DFT results

## PdAg<sub>2</sub>Zn [P4/mmm, no. 123]
r2SCAN results
volume per atom: 15.6 Å3/atom

## BaEu2CoO5 [Immm]
r²SCAN+U results
volume per atom: 14.3 Å3/atom

## Ca<sub>8</sub>IrAu<sub>2</sub> [Cm, no. 8]
r2SCAN results
volume per atom: 31.5 Å3/atom

## V<sub>2</sub>Rh<sub>9</sub>Al [P4/mmm, no. 123]
r2SCAN results
volume per atom: 13.5 Å3/atom

## CsPb<sub>2</sub>O<sub>4</sub> [R3m, no. 160]
r2SCAN results
volume per atom: 20.4 Å3/atom

## C<sub>18</sub>H<sub>10</sub>CuN<sub>4</sub>O<sub>4</sub> [P-1, no. 2]
r²SCAN+rVV10 results
volume per atom: 9.8 Å3/atom

## ordered Mg<sub>0.5</sub>Zn<sub>2.5</sub>Ag<sub>2</sub> [P4/mmm, no. 123]
r2SCAN results
volume per atom: 15.8 Å3/atom

## Sn<sub>2</sub>GeTe<sub>3</sub> [P-3m1, no. 164]
r²SCAN+rVV10 results
volume per atom: 29.7 Å3/atom

## V3O4F2 [P-1]
r²SCAN+U results
volume per atom: 10.6 Å3/atom

## Ra<sub>2</sub>NiF<sub>6</sub> [I4/mmm, no. 139]
r²SCAN+U results
volume per atom: 15.8 Å3/atom

## V6(P3O10)(P2O7)2 [P21/m]
r²SCAN+U results
volume per atom: 11.7 Å3/atom

## TiMn<sub>2</sub>Rh<sub>3</sub> [P4/mmm, no. 123]
r2SCAN results
volume per atom: 14.3 Å3/atom

## MgPo [F-43m, no. 216]
r²SCAN+rVV10 results
volume per atom: 36.4 Å3/atom

## Ni<sub>8</sub>ZnGe<sub>2</sub> [C2/m, no. 12]
r2SCAN results
volume per atom: 11.2 Å3/atom

## Sr<sub>2</sub>Pt<sub>8</sub>As [Amm2, no. 38]
r2SCAN results
volume per atom: 19.1 Å3/atom

## MnCo<sub>4</sub>Zn<sub>2</sub> [Cmmm, no. 65]
r2SCAN results
volume per atom: 12.5 Å3/atom